First-principles data

With r²SCAN+rVV10, we obtain for SnS-type Janus monolayer PbGeS2 having Ge–S atoms on the top face and Pb–S atoms on the bottom face (coherent polarization switching at fixed lattice, s = path length over all atoms) (remark: not checked against measurements) a polar displacement of the metals along the armchair axis at s = 0.98 Å of -0.28 Å, a polar displacement of the metals along the armchair axis at s = 1.11 Å of -0.35 Å and a polar displacement of the metals along the armchair axis at s = 1.25 Å of -0.42 Å.